Formula & Space group & Theory & V/N [A^3/atom] \\
\hline
cubic Mn$_{2}$RuSi & F-43m & DFT-r2SCAN & 13 \\